{"compound": "Si3GeO8", "space_group": "P-4", "method": "HISS", "remark": "doubtful: it includes the strain energy of another functional's geometry", "ΔH_mix relative to SiO2 (I-42d) and GeO2 (I-42d) [meV atom⁻¹]": 8.500}